Simulation summary

We ran r²SCAN on the (001) facet of Ni5La2C3 (P4/mbm, tetragonal) (outermost layer La2Ni, subsurface Ni4C3 and, on the other side, outermost layer Ni4C3, subsurface La2Ni) and found that its avg. surface energy γ_s is 1.59 J m⁻² and its mean tensile surface stress τ (in-plane average) is 1.8 N/m.
When the (100) surface of Co2MnAl (Fm-3m) (ending in 2 Co over MnAl and, on the other side, ending in MnAl over 2 Co) is calculated with r²SCAN, the avg. surface energy γ_s is 2.27 J m⁻² and the mean tensile surface stress τ (in-plane average) is 2.6 N/m.
We ran r²SCAN+U on the (110) facet of NiLa2O3F2 (Cccm, orthorhombic) (outermost layer La, subsurface F and, on the other side, outermost layer F, subsurface Ni) and found that its avg. surface energy γ_s is 1.11 J m⁻², its occupied surface-state energy referenced to the valence band top is 0.49 eV, its surface LUMO depth below the bulk conduction band minimum is 0.58 eV and its mean tensile surface stress τ (in-plane average) is 0.3 N/m.
We ran r²SCAN on the (10-10) facet of AlB2-type yttrium diboride (P6/mmm, hexagonal) (outermost layer Y, subsurface B and, on the other side, outermost layer B, subsurface B) and found that its avg. surface energy γ_s is 2.50 J m⁻² and its mean tensile surface stress τ (in-plane average) is 1.6 N/m.